GaPdY (No. 62) by r2SCAN => √⟨v_F²⟩ 4.42 10⁵ m/s, maximum-to-minimum plasma frequency ratio 1.34